Computed values

Formula, Space group, System, Method, Remark, Result
NiInSb (110), F-43m, 10.9 Å thick, r²SCAN, -, surface energy γ 0.7 J m-2
Rh4Fe, I4/mmm, "cobalt-for-iron substitution (Co_{Fe}), 1 of 5 replaced", GGA-PBEsol, not the ground state, N(E) within ~0.4 eV of E_F 1.326 states/eV per atom; spin polarization around the Fermi energy 2.79 %; total spin moment per cell 11.89 μB; maximum atom-resolved spin moment 2.520 μB
VTi3Ge4Si4, C2, -, HSE12, -, N(E) within ~0.4 eV of E_F 0.218 states/eV per atom
Ag3In, P63/mmc, "(10-10) surface, 10.2 Å film", GGA-PBEsol, -, theoretical band gap E_g 0.0 eV